Crystal, Symmetry, Case, Functional, Result, expt.
Co2B, I4/mcm, +1.6% biaxial strain in the (001) plane, DFT (LDA), net spin moment 0.6 μ_B/atom, unstrained Co2B (I4/mcm): saturation moment per atom = 0.507 μB (printed per 3d atom)
TiMo6, "R-3m, No. 166", on the lattice of VMo6, DFT (r2SCAN), phonon-induced electrical resistivity parallel to the basal plane at 300 K 5.903 micro-ohm cm; phonon-limited resistivity along the c axis at 300 K 7.415 micro-ohm cm; electron-phonon coupling constant λ 0.246; electron mean free path λ (300 K) 15.88 nm, -
AgSn2Te3, Immm, +3% uniaxial strain along [010], DFT (PBEsol), lowest Γ-point phonon frequency excluding acoustic modes (imaginary reported as negative) -28.84 cm⁻¹, -
ScGaAl2N4, Pmm2, -, DFT (PBEsol), bulk modulus B_0 180 GPa, -